Simulation summary

Formula, Symmetry, System, Theory, Remark, Result
a single Mn adatom at a close-packed step of Ag(100), -, -, transition-state theory on PBEsol with r²SCAN+rVV10's prefactor, the same calculation in r2SCAN+rVV10 missed its lab check on barriers, hopping rate per path for step descent at 25 °C 0.066 s⁻¹; hopping rate per path for step descent at 100 °C 39 s⁻¹; hopping rate per path for step descent at 250 °C 54000 s⁻¹; hopping rate per path for step descent at 400 °C 3e+06 s⁻¹
amorphous Ga-Zn oxide (Ga:Zn = 1:1), -, "O atom (bonded to 4 Zn; 3.12 Å from the defect) at interstitial H (charge +1; as a hydroxyl; nearest metals Zn at 2.3 Å, Zn at 2.3 Å, Ga at 2.4 Å, Zn at 2.5 Å and Ga at 3.0 Å)", LAK on r²SCAN geometries, such values missed their lab check; a learned potential made the glass, ¹⁷O quadrupole coupling constant (C_Q) -1.09 MHz
Ho-doped monoclinic Hf₀.₅Zr₀.₅O₂ (P21/c) with Ho on 12.5% of cation sites and charge-compensating vacancies on 3.12% of O sites, -, "0 GPa, Hf₁₄Zr₁₄Ho₄O₆₂ quasirandom supercell, single configuration", HSE06 on r²SCAN+rVV10 geometries, not checked against measurements; 4f levels left out, "highest occupied level relative to that of the polar Pca2_1 phase, aligned at the anions -0.03 eV; conduction band edge relative to that of the polar Pca21 phase, with levels aligned at the anions -0.17 eV"
homogeneous gas reaction in which CuCl oxidatively adds HBr to afford CuHBrCl, -, -, ωB97M-V//ωB97X-D3(BJ), "this method missed its lab check on transition metals' reaction enthalpies; a species has a lower, rearranged form; a species is a high-lying triplet, not what would really form", reaction enthalpy ΔHr (298 K) 166.7 kJ/mol; molar Gibbs energy change on reaction at 100 °C and a pressure of 1 bar 206.2 kJ/mol; molar Gibbs energy change on reaction at 200 °C and a pressure of 1 bar 216.7 kJ/mol; molar Gibbs energy change on reaction at 300 °C and a pressure of 1 bar 227.1 kJ/mol; molar Gibbs energy change on reaction at 400 °C and a pressure of 1 bar 237.4 kJ/mol
hydroxylated (001) surface of monoclinic HfO₂ with 7.6 bridging OH groups per nm², -, "band of the antisymmetric Hf-O stretch of O bonded to three Hf (mixed with the antisymmetric Hf-O stretch of O bonded to two Hf; the highest in wavenumber of 3 such; one mode per cell) at the reacting site after the step O-H* + (O)2HfCl2* → (O)3HfCl* + HCl (earlier: HfCl4 binds at O-H and loses Cl as HCl, then the grafted group loses Cl as HCl to another O-H; one surface proton had also moved), simulation cell of 1.1 nm²", DFT (PBEsol), not checked against measurements; the product may have lower forms, infrared band strength per cell for out-of-plane polarisation 110 km/mol
zinc-blende ZnSe, F-43m, "interstitial H, charge +1, no free-carrier scattering", PBEsol (partly with r²SCAN force constants) + T-matrix and Boltzmann transport, "the same calculation in r2SCAN missed its lab check on dopants that give free carriers; the defect's scattering is probably a little low; rough, as an atom is too loosely held to be harmonic", lattice thermal conductivity at 300 K for a defect concentration of 1 × 10¹⁷ cm⁻³ 18.1 W/m-K; phonon heat conductivity for 1 × 10¹⁸ defects per cubic centimetre at 300 K 17.8 W/m-K; κL at 300 K with 1 × 10¹⁹ defects/cm³ 15.5 W/m-K; lattice contribution to the thermal conductivity at 300 K with 1 × 10²⁰ defects per cm³ 9.82 W/m-K; lattice thermal conductivity at 300 K for a defect concentration of 1 × 10²¹ cm⁻³ 3.94 W/m-K
α-cristobalite SiO2(101) with 4.9 single silanols per nm², -, "reaction OH* + tBuOH → OtBu* + H2O (surface group's replacement), 1.63 nm² cell", rev-vdW-DF2//r²SCAN+rVV10, not checked against measurements, ΔE_ads of the pre-reaction complex (negative when bound) -0.90 eV; E(separated products) − E(separated reactants) -0.15 eV; energy of the separated products relative to the separated reactants for the best site identified -0.20 eV; reaction energy from isolated reactants to adsorbed products (before desorption) -0.73 eV; gaseous product desorption energy 0.58 eV
w-aluminum nitride, -, "P atom occupying a N lattice site, total magnetic moment 0 μB for q = +4 and 1 μB for q = +3", r2SCAN meta-GGA, it has rearranged away from the named sites; the same atoms are lower as another defect; an unsure charge correction; one charge would lose its carrier to a band, ΔQ (+4/+3) 5.03 amu^½ Å; maximum ionic displacement between the +4 and +3 charge states 0.72 Å
"hydroxylated hexagonal La2O3(0001), with 10.0 OH per nm²", -, "O atom (in CHO2; bonded to C; accepting an H bond from O) of reacted HCOOH (split into CHO2 (on La) and H (on O)), coverage 0.83 per nm²", r²SCAN on r²SCAN+rVV10 geometries, "one of several forms of this termination; the surface is metastable, as it has a lower form; other products may be lower; a little less sure, as it converged slowly", "final-state Bader charge of O, including the core-hole charge -0.69 e; screening electrons gained by the adsorbate with the core hole (Bader count, which overstates charge transfer) 0.14"
amorphous Ta₂O₅ with a surface OH density of 4.7 nm⁻², -, "C atom (in C4H14N2OZr; bonded to 3 H and N; one of 4 alike) of the adsorbed product of the step O-Zr(NMe2)3* + H2O → O-Zr(NMe2)2(OH)* + HNMe2 (earlier: Zr(NMe2)4 binds at O-H and loses NMe2 as HNMe2), 0.79 nm⁻² coverage", r²SCAN ΔSCF on r²SCAN+rVV10 geometries, "not checked against measurements; one small patch, and a learned potential made the glass; the surface is metastable, as it has a lower form; one NMe2 had taken a further hydrogen beforehand, which the equation doesn't show; the product may have lower forms", "carbon 1s core-level binding-energy shift relative to gas-phase TDMAZ C bonded to 3 H and N, averaged over 8 atoms -0.30 eV; initial-state part of the C 1s shift (relative to C bonded to 3 H and N in gaseous Zr(NMe2)4, a mean over 8 such atoms) 0.50 eV; core-hole screening (final-state) term of the C 1s binding energy shift w.r.t. C with 3 H and one N neighbors in gas-phase TDMAZ, a mean over 8 such atoms -0.80 eV"
In₀.₅Ga₀.₅P(110) surface without adsorbates, -, "reaction Ga(CH3)3(g) → Ga(CH3)2* + CH3* (dissociative adsorption; Ga(CH3)2 goes to the P atom and CH3 to the Ga atom) at two bonded surface atoms (bare Ga and bare P), surface supercell of 1.36 nm²", r²SCAN+rVV10, not checked against measurements; one random arrangement of the alloy, adsorption energy of the reactant before it reacts (negative values mean binding) -1.21 eV
"clean NiSi(010) (Pnma setting, b the shortest axis)", -, "C atom (bonded to 3 H and Al) of intact adsorbed AlMeCl2, 0.89 nm⁻² coverage", PBEsol ΔSCF on r²SCAN+rVV10 geometries, "its lab check passed, but had no case like this; the thin slab distorts; the surface is metastable, as it has a lower form; at best metastable, as a reacted form is lower; a charge-transfer final state, so the main line may lie higher", C 1s core-level binding energy relative to EF (calibrated against one experimental peak) 283.62 eV